Simulation summary

With r²SCAN, we obtain for a missing O atom (v_{O}) in baddeleyite-type HfO2 (on O bonded to 3 Hf at 2.08 Å on average, magnetization 0 μB per cell at charge +2 and 1 μB per cell at charge +1) (remark: such energies were too low in their lab check) a vertical emission energy for radiative electron capture at charge state +2 of 0.56 eV and an E_opt (vertical), electron photoionization to the conduction band from charge +1 of 2.94 eV.